First-principles data

compound, case, method, remark, "Mo 3d5/2 binding energy (referenced to the Fermi level, calibrated to one measured line) [eV]", binding energy offset of the molybdenum 3d5/2 photoemission peak from the substrate's own peak [eV]
clean Mo(110) surface, "surface Mo atom (bonded to 10 Mo, and to O and Cu of the adsorbate; 0.1 Å above the adsorbate-free surface's top heavy atom) beside the adsorbed product of the step Cu(acac)2 → Cu(acac)* + acac*, surface concentration Γ = 0.89 nm⁻²", PBEsol ΔSCF on r²SCAN+rVV10 geometries, "its lab check passed, but had no case like this; the product may have lower forms", 227.95, 0.06